With r2SCAN, we obtain for HfCoNiSi2 in I-4m2 a volume of 13.3 Å³ per atom.
With HSE06, we obtain for CsNaH4N2 in Pm a calculated band gap of 2.81 eV.